Compound & System & Method & Remark & Solute binding energy relative to a substitutional site in bulk Cu, negative if bound [eV] \\
\hline
Mg solute atom in the Σ9 (221)/[1-10] symmetric tilt GB of face-centred cubic Cu & solute on the roomiest Cu site, 0.77 nm² of boundary per solute atom & r²SCAN & this method missed its lab check & -0.33 \\